Crystal & Functional & Remark & Result \\
\hline
Pd(111) on HfO2(100) (polar orthorhombic hafnia structure) & r2SCAN+rVV10 & this method failed a lab check: a work of adhesion's change between two substrates & work of separation W$_{sep}$ 1.42 J/m2; metal–substrate work of adhesion W$_{a}$ (not exceeding 2σ_metal) 1.42 J/m2; equilibrium wetting angle θ$_{eq}$ 104 ° \\
Im-3m Nb(111) on P-1 Fe3Al2Si3(001) & r2SCAN+rVV10 & this method failed a lab check: work of separation & work of separation W$_{sep}$ 4.71 J/m2 \\
LaAsTe (001)/BaO (100) & r2SCAN+rVV10 & - & work of separation W$_{sep}$ 0.98 J/m2; d$_{min}$ (film–substrate) 2.13 angstrom; interface dipole potential step ΔV 2.26 eV \\
SiGe (110)/Gd$_{3}$NbO$_{7}$ (100) & r2SCAN+rVV10 & - & work of separation W$_{sep}$ 1.52 J/m2; d$_{min}$ (film–substrate) 1.64 angstrom; interface dipole potential step ΔV 3.32 eV \\